optB88-vdW run on TaNbCN in R3m, (11-20) slab, 9.4 Å film finished: calculated E_gap = 0.0 eV
DFT-PBE run on CrB-type ZrSi (remark: doubtful: it includes the strain energy of another functional's geometry) finished: E_form = -0.9 eV atom⁻¹; vs expt.: ZrSi (orthorhombic): formation enthalpy = -35.4 kcal/mol